Na2HOCl in No. 11; mTASK (remark: doubtful); orientationally averaged effective hole mass (harmonic average): 3.430 m0
Ba2IrZnN in No. 123; AM05 (remark: without LO-TO splitting); ω_max(Γ): 846 1/cm
Cs4Mg2Zn2As3P in No. 42; DFT (r2SCAN); polycrystalline transverse sound velocity: 1.881 km/s; Debye temperature from elastic constants: 200.1 K
ScLa2Ga3 in P4/mmm; hybrid DFT (HSE06); theoretical band-gap energy: 0.00 eV